Calculated properties

| compound | case | method | remark | IR intensity increase ΔI per cell, as one line of the same peak height [km/mol] |
|---|---|---|---|---|
| bare Ge(100), with buckled dimers (p(2×2)) | gain peak (mostly the antisymmetric N-C stretch of CH3 bonded to N; the higher in wavenumber of 2 such) in the infrared difference spectrum (after less before, reacting groups only, field normal to the surface, 20 cm-1 line width) of the step Hf(NMe2)4 → Hf(NMe2)3* + NMe2*, 1.3 nm² cell | r²SCAN+rVV10 | not checked against measurements; the product may have lower forms | 15 |
| α-cristobalite SiO2(101) with 4.9 single silanols per nm² | gain peak (mostly the O-H stretch of OH bonded to Si) in the infrared difference spectrum (after less before, reacting groups only, field normal to the surface, 20 cm-1 line width) of the step O-HfCl3* + glycol → O-HfCl2(OCH2CH2OH)* + HCl (earlier: HfCl4 binds at O-H and loses Cl as HCl), 1.6 nm² cell | r²SCAN+rVV10 | not checked against measurements; the product may have lower forms | 6.6 |
| amorphous InGaZnO4 with 6.9 OH per nm² | gain peak (mostly the O-H stretch of hydrogen-bonded OH bonded to Ga) in the infrared difference spectrum (after less before, reacting groups only, field normal to the surface, 20 cm-1 line width) of the step O-SnMe3* + H2O → O-SnMe2(OH)* + CH4 (earlier: SnMe4 binds at O-H and loses Me as CH4), 1.2 nm² cell | r²SCAN+rVV10 | not checked against measurements; one small patch, and a learned potential made the glass; the product may have lower forms | 45 |
| Si(100)-p(2×2) (clean, buckled dimers) | gain peak (mostly the rock of CH3 bonded to N; the lower in wavenumber of 2 such) in the infrared difference spectrum (after less before, reacting groups only, field normal to the surface, 20 cm-1 line width) of the step HfCp(NMe2)3 → Hf(C5H5)(NMe2)2* + NMe2*, cell area 1.2 nm² | r²SCAN+rVV10 | not checked against measurements; the product may have lower forms | 2.9 |
| hydroxylated m-HfO2(001) (7.6 μ-OH per nm²) | gain peak (mostly the O-H stretch of OH bonded to two Hf; the lower in wavenumber of 2 such) in the infrared difference spectrum (after less before, reacting groups only, field normal to the surface, 20 cm-1 line width) of the step O-H* + O-MoO2Cl* → (O)2MoO2* + HCl (earlier: MoO2Cl2 binds at O-H and loses Cl as HCl), cell area 1.1 nm² | r²SCAN+rVV10 | not checked against measurements; the product may have lower forms | 7.9 |
| (0001)-oriented SiC (4H polytype) with one OH bonded to each uppermost silicon atom | gain peak (mostly the O-H stretch of hydrogen-bonded OH bonded to Si; the higher in wavenumber of 2 such) in the infrared difference spectrum (after less before, reacting groups only, field normal to the surface, 20 cm-1 line width) of the step O-H* + Hf(NMe2)4 → O-Hf(NMe2)3* + HNMe2, cell area 1.0 nm² | r²SCAN+rVV10 | not checked against measurements; an idealized termination; the product may have lower forms | 170 |
| α-Al2O3(0001) (hydroxylated, bridging OH: 15.3 nm⁻²) | gain peak (mostly the O-H stretch of weakly hydrogen-bonded OH bonded to two Al; the higher in wavenumber of 2 such) in the infrared difference spectrum (after less before, reacting groups only, field normal to the surface, 20 cm-1 line width) of the step Ru(chd)(CO)3 → Ru(chd)(CO)2* + CO (chd = 1,3-cyclohexadiene), cell area 1.4 nm² | r²SCAN+rVV10 | not checked against measurements; the product may have lower forms | 26 |
| bare ruthenium (0001) substrate | gain peak (mostly the symmetric C-H stretch of CH2 bonded to C and Zn) in the infrared difference spectrum (after less before, reacting groups only, field normal to the surface, 20 cm-1 line width) of the step ZnEt2 → ZnEt* + Et*, cell area 1.0 nm² | r²SCAN+rVV10 | not checked against measurements; the product may have lower forms | 8.9 |
| bare Mo(110) | gain peak (mostly the C-H stretch of CH3 bonded to In and Mo) in the infrared difference spectrum (after less before, reacting groups only, field normal to the surface, 20 cm-1 line width) of the step InMe3 → InMe2* + Me*, 1.1 nm² cell | r²SCAN+rVV10 | not checked against measurements; the product may have lower forms | 3.7 |
| TiN(111) capped by a complete O layer occupying the sites the next N layer would take, one O in three bearing H | gain peak (mostly the O-H stretch of hydrogen-bonded OH bonded to three Ti; the higher in wavenumber of 2 such) in the infrared difference spectrum (after less before, reacting groups only, field normal to the surface, 20 cm-1 line width) of the step O-H* + MoO2Cl2 → O-MoO2Cl* + HCl, cell area 0.9 nm² | r²SCAN+rVV10 | not checked against measurements; an idealized termination; the product may have lower forms | 9.1 |
| GaAs(110) with OH and H coadsorbed one per site on all first-layer Ga and As atoms respectively | gain peak (mostly the antisymmetric C-H stretch of CH3 bonded to Si) in the infrared difference spectrum (after less before, reacting groups only, field normal to the surface, 20 cm-1 line width) of the step O-H* + SiMe3(NMe2) → O-SiMe3* + HNMe2, cell area 1.4 nm² | r²SCAN+rVV10 | not checked against measurements; the product may have lower forms | 27 |
| (0001) surface of β-Si3N4 bearing 6.0 OH and 6.0 NH per square nanometer | gain peak (mostly the antisymmetric N-C stretch of CH3 bonded to N) in the infrared difference spectrum (after less before, reacting groups only, field normal to the surface, 20 cm-1 line width) of the step O-H* + Hf(NMe2)4 → O-Hf(NMe2)3* + HNMe2, cell area 1.5 nm² | r²SCAN+rVV10 | not checked against measurements; the product may have lower forms | 23 |